Computed values

Calculations on Sc on C's site in C in Fd-3m (net spin 0 μB at charge +1 and 1 μB at charge 0) with HISS (remark: the spin is unsure; may be a broken-symmetry spin state; such barriers missed their lab check, and real ones can be far lower) yield a Marcus capture barrier (hole capture at charge 0) of 0.79 eV.
Calculations on an H atom (of a hydroxyl; nearest O at 0.974 and 2.14 Å; its O has Zn at 2.04 Å (which has 4 O), Zn at 2.12 Å (4 O), In at 2.36 Å (5 O)) at interstitial H (charge -1; as a hydroxyl; nearest metals Zn at 2.3 Å, Zn at 2.5 Å, In at 2.8 Å, Zn at 3.3 Å and In at 3.3 Å) in amorphous indium-zinc oxide (1:1 In:Zn) with HSE06 on r²SCAN geometries (remark: such values missed their lab check, which had only other elements; a learned potential made the glass; it may ionize in a larger cell; metals trap two of the electrons, and in HSE06 such forms are almost never as stable as charge +1) yield a quadrupole coupling C_Q of ²H of 0.281 MHz and a field-gradient asymmetry η of 0.05.
Calculations on scandium on the tin site (Sc_Sn) in rutile SnO2 in P42/mnm (charge +1, spin 1, about C2v symmetry, nucleus: O with 2 Sn at 2.06 Å and 1 Sc at 2.08 Å, 2.9 Å from the atom with the most spin, mean of 2 alike) with r²SCAN on HSE06 geometries yield a quadrupole coupling eQVzz/h of ¹⁷O of 4.37 MHz and a net spin on the atom (in its Voronoi cell) of 0.066 electrons.
Calculations on In on Ge's site next to N on Ge's site in diamond-cubic Ge in Fd-3m (net spin 0 μB at charge 0 and 1 μB at charge -1) with HISS (remark: depends on the cell's size; such values missed their lab check) yield a vertical emission energy if radiative (electron capture at charge 0) of 0.10 eV, a vertical photoionization energy (electron release from charge -1) of 0.17 eV, a vertical emission energy if radiative (hole capture at charge -1) of 0.90 eV and a vertical photoionization energy (hole release from charge 0) of 0.96 eV.
Calculations on an O atom (neighbours Ga at 1.89 Å (which has 4 O), Ga at 1.92 Å (4 O), Ga at 1.97 Å (5 O); 2.43 Å from the defect) at an O vacancy holding one H (charge +1; as H on metal; the missing O was bonded to 3 Ga; nearest metals Ga at 1.7 Å, Ga at 2.0 Å, Ga at 2.3 Å, Ga at 3.3 Å and In at 3.5 Å) in amorphous indium-gallium oxide (1:1 In:Ga) with HSE06 ΔSCF on r²SCAN geometries (remark: not checked against measurements; a learned potential made the glass; without the cell's charged background, about 0.2 eV higher per unit of positive charge) yield a core-level O 1s binding-energy shift (relative to its element's mean in the defect-free film) of 1.06 eV.
With PBE0-D3(BJ)//ωB97X-D3(BJ), we obtain for an intermediate of the gas-phase ligand exchange MnCp2 + Al(CH3)3 → Mn(CH3)Cp + Al(CH3)2Cp (sextet, with both the old and the new bonds) (remark: not checked against measurements; a ground state's spin is unsure) an enthalpy at 298 K relative to the separated reactants of -51.2 kJ/mol.
Calculations on an O atom (bonded to 1 In, 1 Ga and 2 Zn; to 1 In, 1 Ga and 1 Zn without the defect; 3.44 Å from the defect) at interstitial H (charge -1; as a hydroxyl; nearest metals Ga at 2.4 Å, In at 2.5 Å, Ga at 2.7 Å, Zn at 2.7 Å and In at 2.7 Å) in amorphous multicomponent oxide with In, Ga and Zn cations in a mole ratio of 2:1:1 with r2SCAN (remark: not checked against measurements; a learned potential made the glass; metals trap two of the electrons, and in HSE06 such forms are almost never as stable as charge +1; includes a lasting rearrangement of the glass; without the cell's charged background, about 0.2 eV higher per unit of positive charge; with the core hole its sign may differ) yield an initial-state O 1s binding-energy shift (relative to its element's mean in the defect-free film) of -0.17 eV and an initial-state O 1s binding-energy shift (relative to the same atom without the defect) of -0.10 eV.
With DD-PBE0 on HSE06 geometries, we obtain for La on Hf's site next to Y on Hf's site in HfSiO4 in I41/amd (charge 0, spin 1, about C1 symmetry, nucleus: Hf with 8 O at 2.03 to 2.29 Å, 2.09 Å from the atom with the most spin) (remark: the defect's images may have set the spin's place) a net spin on the atom (in its Voronoi cell) of -0.013 electrons.
With HSE06, we obtain for a regular Si–O bond near the interface of a HfO2/SiO2/Si0.75Ge0.25(001) stack (Si0.75Ge0.25 strained to Si) (1.7 Å into the amorphous SiO2 from interface 1, the upper (001) face of Si0.75Ge0.25 against SiO2, total charge 0, reaction: among the atoms of Si-O + H2O, a step that breaks Hf-O and O-H and forms O-H and Si-O) (remark: one path at one site in one model; an end point may not be fully relaxed; not checked against measurements) a reaction energy (final less initial state) of 2.41 eV.
Calculations on a defect pair of hafnium on the aluminum site and chlorine on the oxygen site (Hf_Al–Cl_O) in sapphire (Al2O3) (charge +1, spin 1/2, about C1 symmetry, nucleus: Hf with 5 O at 2.00 to 2.22 Å and 1 Cl at 2.37 Å, part of the defect and with the most spin) with DD-PBE0 on HSE06 geometries yield a net spin on the atom (in its Voronoi cell) of 0.639 electrons.
With PBEsol on HSE06 geometries, we obtain for a defect pair of niobium on the zirconium site and fluorine on the oxygen site (Nb_Zr–F_O) in monoclinic ZrO2 (charge 0, spin 1, on the O site with 3 Zr at a mean 2.09 Å, about C1 symmetry, nucleus: O with 3 Zr at 2.14 to 2.27 Å and 1 Nb at 2.28 Å, 2.28 Å from the atom with the most spin) an isotropic ¹⁷O hyperfine coupling a of 0.92 MHz, an axial ¹⁷O hyperfine coupling b (A∥ = a + 2b) of 1.36 MHz, a quadrupole coupling eQVzz/h of ¹⁷O of -0.70 MHz and a net spin on the atom (in its Voronoi cell) of 0.046 electrons.
Calculations on an O atom (neighbours Ga at 1.79 Å (which has 4 O), In at 2.09 Å (6 O), In at 2.17 Å (5 O); 2.4 Å from the defect) at interstitial H (charge -1; as H on metal; nearest metals In at 1.7 Å, In at 2.1 Å, In at 2.9 Å, Ga at 3.0 Å and In at 3.6 Å) in amorphous indium-gallium oxide (3:1 In:Ga) with HSE06 ΔSCF on r²SCAN geometries (remark: not checked against measurements; a learned potential made the glass; usually not the lowest form at this charge; includes a lasting rearrangement of the glass; without the cell's charged background, about 0.2 eV higher per unit of positive charge) yield a core-level O 1s binding-energy shift (relative to its element's mean in the defect-free film) of 0.17 eV.
Calculations on TaAl3 in I4/mmm (D022 structure, under a constant hydrostatic tension of 2 GPa, in shear on (001) along [010], other stresses relaxed, stress and strain counted from the hydrostatic state) with r2SCAN yield a true shear stress (at 1.4% shear strain) of 1.57 GPa, a true shear stress (at 3.5% shear strain) of 3.88 GPa, a true shear stress (at 7% shear strain) of 7.55 GPa, a true shear stress (at 10.5% shear strain) of 10.8 GPa, a true shear stress (at 14% shear strain) of 13.6 GPa and a true shear stress (at 17.5% shear strain) of 15.7 GPa.
Calculations on the reaction AlH3(N(CH3)3)* → AlH3* + N(CH3)3* on Al/Ni-terminated NiAl(110) precovered with 1.2 iPr-dad per nm² (1.64 nm² cell, iPr-dad: 1,4-diisopropyl-1,4-diazabutadiene) with r²SCAN+rVV10//rev-vdW-DF2 (remark: the same calculation in rev-vdW-DF2 missed its lab check on clean surfaces' barriers; the barrier may be too high, as the path starts above the reactants' lowest state) yield an activation barrier from the adsorbed reactant of 0.98 eV and an energy of the transition state relative to the gas-phase reactant of -1.27 eV.
With r2SCAN, we obtain for a Ga atom (bonded to 5 O; 3.18 Å from the defect) at interstitial H (charge -1; as a hydroxyl; nearest metals Zn at 2.6 Å, Zn at 2.6 Å, Zn at 2.6 Å, Ga at 2.6 Å and Zn at 2.8 Å) in amorphous multicomponent oxide with In, Ga and Zn cations in a mole ratio of 1:3:6 (remark: not checked against measurements; a learned potential made the glass; it may ionize in a larger cell; metals trap two of the electrons, and in HSE06 such forms are almost never as stable as charge +1; includes a lasting rearrangement of the glass; without the cell's charged background, about 0.2 eV higher per unit of positive charge; with the core hole its sign may differ) an initial-state Ga 1s binding-energy shift (relative to its element's mean in the defect-free film) of -0.02 eV and an initial-state Ga 1s binding-energy shift (relative to the same atom without the defect) of 0.12 eV.
Calculations on an O atom (bonded to 2 In and 2 Zn at 1.88 to 2.43 Å) in amorphous InGaZnO4 (cooled at 3 K/ps) (defect-free, quenched sample 6) with HSE06 on r²SCAN geometries (remark: such values missed their lab check; a learned potential made the glass) yield a quadrupole coupling C_Q of ¹⁷O of 4.38 MHz.
Calculations on an additional molybdenum atom in the amorphous W2C matrix (atom relaxed after insertion at the largest voids, unweighted mean over sites) with r2SCAN (remark: not checked against measurements; a learned potential made the glass; an estimate, as the glass settled further at some sites) yield a solution energy (against bulk Mo) of 1.04 eV.
With PBEsol on rescaled r²SCAN geometries, we obtain for one additional F atom incorporated in an amorphous Ta50C25N25 matrix (gas-phase F2 in equilibrium with the half-filled most stable site, ideal-gas approximation, mean over simulation cells) (remark: not checked against measurements; a site's energy may be too low, if the glass itself settled; a most stable site has a host atom moved to another place, and a lower one may have been missed; the glass itself settled at a site, which makes this unsure; a learned potential made the glass) a log10 of the gas pressure in bar (25 °C) of -111.9, a log10 of the gas pressure in bar (100 °C) of -87.7 and a log10 of the gas pressure in bar (400 °C) of -44.9.
Calculations on the reaction Me-amd* + HCOOH* → HMe-amd* + HCOO* on Co(0001) (HMe-amd: N,N'-dimethylacetamidine, Me-amd: N,N'-dimethylacetamidinate) with harmonic transition-state theory on r²SCAN+rVV10//rev-vdW-DF2 (remark: the same calculation in rev-vdW-DF2 missed its lab check on barriers) yield a log10 of the forward rate constant in s⁻¹ (200 °C, per site at unit coverages) of 9.1, a log10 of the forward rate constant in s⁻¹ (300 °C, per site at unit coverages) of 9.7, a log10 of the forward rate constant in s⁻¹ (400 °C, per site at unit coverages) of 10.1 and a log10 of the backward rate constant in s⁻¹ (300 °C, per site at unit coverages) of 7.7.
Calculations on one He atom in In2O3 glass (lowest-energy site in one cell, centered 2.18 Å from the nearest atom of the pristine glass, shortest contact He–O 2.28 Å) with PBE0-D3(BJ) on r²SCAN+rVV10 geometries (remark: not checked against measurements; a learned potential made the glass) yield a solution energy (from the free gas, negative if bound) of 0.49 eV.
Calculations on the etch step (*O)SiF3 + FNO(g) → *ONO + SiF4(g) (FNO breaking the last Si-O back bond; once the site has reacted with 2 HF) on hydroxylated α-cristobalite SiO2(101) (4.9 OH/nm², single silanols) (simulation cell of 1.63 nm²) with r²SCAN+rVV10 (remark: not checked against measurements) yield an adsorption energy before reaction (negative if bound) of -0.57 eV, a reaction energy (from the separated reactants to the separated products) of -0.07 eV, a reaction energy (from the separated reactants to the adsorbed products, before desorption) of -0.30 eV and a desorption energy of the gaseous product of 0.23 eV.
Calculations on the reaction Sn(HCOO)3* + F* → Sn vacancy + SnF(HCOO)3(g) at a top Sn atom (originally bonded to 6 F) on (001) SnF4 (surface area of 1.65 nm² per cell) with HSE06-D3(BJ)//r²SCAN+rVV10 (remark: not checked against measurements) yield a desorption energy of the etch product of 3.32 eV.
Calculations on a defect pair of a vacancy on the oxygen sublattice and tungsten on the hafnium site (V_O–W_Hf) in ordered Hf0.5Zr0.5O2 in Pc (polar orthorhombic phase, Hf and Zr in alternate (001) planes, charge 0, spin 1, on the O site with 2 Hf and 2 Zr at a mean 2.19 Å, about C1 symmetry, nucleus: Zr with 7 O at 2.04 to 2.29 Å, 3.46 Å from the atom with the most spin) with DD-PBE0 on HSE06 geometries (remark: not checked against measurements) yield a quadrupole coupling eQVzz/h of ⁹¹Zr of -20.7 MHz.
With HSE06, we obtain for cadmium on the aluminum site (Cd_Al) in zincblende AlSb (Δμ_i = 0 for all elements, relative to the elemental phases) (remark: not converged with the cell's size; not checked against measurements) a formation energy with Fermi level at valence band top (charge 0) of 1.15 eV.
Calculations on a defect pair of lutetium on the hafnium site and fluorine on the oxygen site (Lu_Hf–F_O) in monoclinic HfO2 in P21/c (O sublattice position coordinated by 3 Hf atoms, mean separation 2.08 Å, total spin magnetization 0 μB (charge state 0), 1 μB (charge state -1)) with r2SCAN (remark: depends on the cell's size; one charge would lose its carrier to a band; the host also self-traps holes; such values missed their lab check) yield an emission width at 0 K (hole capture at charge -1) of 0.53 eV.
With PBEsol ΔSCF on HSE06 geometries, we obtain for a Si atom (bonded to 3 O at 1.64 to 1.65 Å and 1 Si at 2.63 Å; 1.3 Å from the defect's centre; 3.1 Å into the amorphous SiO2 from the interface) at an O vacancy (charge 0; 3.0 Å into the amorphous SiO2 from the interface) in a stack of SiO2/Si0.5Ge0.5(001) strained to Si (remark: atoms' shifts narrowly missed their lab check; one small model of the interface; the alloy is an ordered stand-in; a final state kept from drawing electrons into an empty level; the frozen core made Si's shifts 12% too large in test molecules) a core-level Si 2p binding-energy shift (relative to the same atom without the defect) of -0.61 eV, an initial-state part of the Si 2p shift (relative to the same atom without the defect) of -0.02 eV and a final-state (screening) part of the Si 2p shift (relative to the same atom without the defect) of -0.59 eV.
With r2SCAN, we obtain for beta-Ga2O3 (C2/m) containing 3.2×10²¹ lead atoms per cubic centimeter in place of 8.33% of its gallium atoms (periodic supercell, dopant charge state q = 0, site next to 6 O, undoped r2SCAN cell parameters, site point group m, SOC not included) (remark: not checked against measurements; its carriers are neither clearly free nor bound) a magnetic moment per dopant of 0.84 μB, a magnetic moment on Pb of 0.29 μB and a magnetic moment on Pb's neighbors of 0.51 μB.
With optB88-vdW//rev-vdW-DF2, we obtain for the reaction cyclo[C(CH3)(O)CHCHCHCH]* → (MeCp)* + O* on Pt(111) (remark: the same calculation in rev-vdW-DF2 missed its lab check) an activation barrier from the adsorbed reactant of 0.96 eV.
With HSE06, we obtain for zinc on the aluminum site (Zn_Al) in rhombohedral LaAlO3 in R-3c (most stable configuration of each charge state) (remark: rough, as the host's stress is far from linear; not checked against measurements) a pressure coefficient of the transition level's height above the valence band (+1/0) of 9 meV/GPa and a pressure coefficient of the transition level's depth below the conduction band (+1/0) of -18 meV/GPa.
With r²SCAN on HSE06 geometries, we obtain for a defect pair of vanadium on the silicon site and chlorine on the carbon site in 4H-SiC in P63mc (4H polytype, charge -1, spin 3/2, on the hexagonal site of C and the hexagonal site of Si, about Cs symmetry, nucleus: C with 4 Si at 1.87 to 1.90 Å, 3.3 Å from the atom with the most spin, mean of 2 alike) (remark: in a test radical the isotropic part was over 25% off the all-electron value) an isotropic ¹³C hyperfine coupling a of 7.08 MHz and an axial ¹³C hyperfine coupling b (A∥ = a + 2b) of 1.14 MHz.
With r²SCAN + Landauer transport, we obtain for P at the Σ7 (0001) twist grain boundary in hcp Ru (substituting for Ru, 0.75 solute atoms per nm²) (remark: this method missed its lab check on pure metals' clean boundaries; may not be converged) a specific resistance added to the clean boundary's of 0.004 fΩ m², a specific resistance of 0.632 fΩ m², a mean electron reflection probability of 51.6 % and a Landauer conductance per area of 0.8163 ×10¹⁵ S/m².
With r²SCAN+rVV10, we obtain for Mg-substituted m-phase Hf0.5Zr0.5O2 (P21/c) with a Mg cation fraction of 6.25% and a compensating O-vacancy fraction of 3.12% (on a (001) polar-phase template at +2% epitaxial strain, in its own energetically favored orientation, one Hf15Zr15Mg2O62 quasirandom configuration) a mean Bader charge of Hf of 2.71 e.